trigonal IrCo5Ni4 in #156, P = 2.5 GPa by DFT-PBEsol -> magnetic moment 1.10 Bohr magnetons per atom
orthorhombic Ag2SiSeTe2 in #36, +1.6% (100) biaxial strain by DFT-r2SCAN -> a-axis length 12.89 Å, lattice parameter b 7.625 Å, cell parameter along the c axis 7.017 Å, ρ 5.566 g/cm³, mean nearest-neighbour distance 2.521 Å, smallest first-neighbour distance of silicon 2.366 Å